compound  symmetry  method  result
NbVMo  I4mm  DFT (r2SCAN)  ε″ (interband, 3 eV) 21; ε″ (interband, 5 eV) 17
monoclinic Pt4GaBi5  C2/m, monoclinic  DFT (r2SCAN)  ε″ (interband, 3 eV) 13; ε″ (interband, 5 eV) 8.0
monoclinic Ti8Mo2Rh  C2/m, monoclinic  DFT (r2SCAN)  ε″ (interband, 3 eV) 18; ε″ (interband, 5 eV) 9.9
orthorhombic YCuGa  Pnma, orthorhombic  DFT (r2SCAN)  ε″ (interband, 3 eV) 8.3; ε″ (interband, 5 eV) 8.6
tetragonal VMoRh6  P4/mmm, tetragonal  DFT (r2SCAN)  ε″ (interband, 3 eV) 25; ε″ (interband, 5 eV) 5.7
CaLa3Ir8  R3m  DFT (r2SCAN)  ε″ (interband, 0.5 eV) 71; ε″ (interband, 0.75 eV) 66; ε″ (interband, 1 eV) 55; ε″ (interband, 1.25 eV) 61; ε″ (interband, 1.5 eV) 58; ε″ (interband, 2 eV) 34
orthorhombic Ca4CuGa3  Pmm2, orthorhombic  DFT (r2SCAN)  ε″ (interband, 3 eV) 6.3; ε″ (interband, 5 eV) 5.3
hexagonal YTi5  P-62m, hexagonal  DFT (r2SCAN)  ε″ (interband, 3 eV) 16; ε″ (interband, 5 eV) 6.3
tetragonal ZrNi2Ir  P4/mmm, tetragonal  DFT (r2SCAN)  ε″ (interband, 3 eV) 25; ε″ (interband, 5 eV) 11
tetragonal Mg2IrIn  P4/mmm, tetragonal  DFT (r2SCAN)  ε″ (interband, 3 eV) 12; ε″ (interband, 5 eV) 5.0
tetragonal PdGaSb  P4_2/mmc, tetragonal  DFT (r2SCAN)  ε″ (interband, 0.5 eV) 36; ε″ (interband, 0.75 eV) 36; ε″ (interband, 1 eV) 32; ε″ (interband, 1.25 eV) 28; ε″ (interband, 1.5 eV) 32; ε″ (interband, 2 eV) 19
rhombohedral ordered YTe0.75S0.25  R-3m, rhombohedral  r²SCAN+rVV10  ε″ (interband, 0.5 eV) 52; ε″ (interband, 0.75 eV) 22; ε″ (interband, 1 eV) 38; ε″ (interband, 1.25 eV) 17; ε″ (interband, 1.5 eV) 8.3; ε″ (interband, 2 eV) 3.2
LaYCu2  Amm2  DFT (r2SCAN)  ε″ (interband, 3 eV) 7.6; ε″ (interband, 5 eV) 5.5
rhombohedral LaRhIr2Ga4  R-3m, rhombohedral  DFT (r2SCAN)  ε″ (interband, 3 eV) 12; ε″ (interband, 5 eV) 6.7
tetragonal MnPd4Pt4  I4/mmm, tetragonal  DFT (r2SCAN)  ε″ (interband, 0.5 eV) 107; ε″ (interband, 0.75 eV) 67; ε″ (interband, 1 eV) 47; ε″ (interband, 1.25 eV) 37; ε″ (interband, 1.5 eV) 29; ε″ (interband, 2 eV) 21
tetragonal Hf2ZrPd  P4/mmm, tetragonal  DFT (r2SCAN)  ε″ (interband, 0.5 eV) 85; ε″ (interband, 0.75 eV) 63; ε″ (interband, 1 eV) 41; ε″ (interband, 1.25 eV) 27; ε″ (interband, 1.5 eV) 37; ε″ (interband, 2 eV) 24
tetragonal Sr2MgPd4As3  P-4m2, tetragonal  DFT (r2SCAN)  ε″ (interband, 0.5 eV) 64; ε″ (interband, 0.75 eV) 32; ε″ (interband, 1 eV) 23; ε″ (interband, 1.25 eV) 15; ε″ (interband, 1.5 eV) 17; ε″ (interband, 2 eV) 9.9
Ta2Nb5Al  I4/mmm  DFT (r2SCAN)  ε″ (interband, 0.5 eV) 100; ε″ (interband, 0.75 eV) 72; ε″ (interband, 1 eV) 60; ε″ (interband, 1.25 eV) 49; ε″ (interband, 1.5 eV) 38; ε″ (interband, 2 eV) 19
L21 Fe2VGe  -  DFT (r2SCAN)  ε″ (interband, 0.5 eV) 29; ε″ (interband, 0.75 eV) 28; ε″ (interband, 1 eV) 29; ε″ (interband, 1.25 eV) 29; ε″ (interband, 1.5 eV) 28; ε″ (interband, 2 eV) 26
U3Fe2Si7  Cmmm  DFT (r2SCAN)  ε″ (interband, 0.5 eV) 41; ε″ (interband, 0.75 eV) 35; ε″ (interband, 1 eV) 39; ε″ (interband, 1.25 eV) 34; ε″ (interband, 1.5 eV) 26; ε″ (interband, 2 eV) 26
cubic ScCu2Zn  Fm-3m, cubic  DFT (r2SCAN)  ε″ (interband, 0.5 eV) 77; ε″ (interband, 0.75 eV) 38; ε″ (interband, 1 eV) 30; ε″ (interband, 1.25 eV) 22; ε″ (interband, 1.5 eV) 14; ε″ (interband, 2 eV) 7.1
rhombohedral MgZn2Ga3  R-3m, rhombohedral  DFT (r2SCAN)  ε″ (interband, 3 eV) 9.5; ε″ (interband, 5 eV) 2.4
SrY4In5  P4/mmm  DFT (r2SCAN)  ε″ (interband, 0.5 eV) 42; ε″ (interband, 0.75 eV) 28; ε″ (interband, 1 eV) 34; ε″ (interband, 1.25 eV) 36; ε″ (interband, 1.5 eV) 28; ε″ (interband, 2 eV) 23
monoclinic ordered RhGe0.5Si0.5  P2_1/m, monoclinic  DFT (r2SCAN)  ε″ (interband, 3 eV) 17; ε″ (interband, 5 eV) 12